Calculated properties

Task: estimate the r2SCAN result for an O atom (neighbours Ga at 1.91 Å (which has 6 O), Ga at 1.98 Å (5 O), In at 2.05 Å (5 O), In at 2.55 Å (6 O); 2.38 Å from the defect) at an O vacancy holding one H (charge -1; as H on metal; the missing O was bonded to 2 In and 1 Ga; nearest metals Ga at 1.9 Å, In at 2.1 Å, In at 2.3 Å, In at 3.2 Å and Ga at 3.3 Å) in amorphous In-Ga-O with In:Ga = 2:1 (remark: such values missed their lab check; a learned potential made the glass; metals trap two of the electrons, and in HSE06 such forms are almost never as stable as charge +1).
Answer: ¹⁷O C_Q 4.29 MHz and EFG asymmetry parameter η 0.41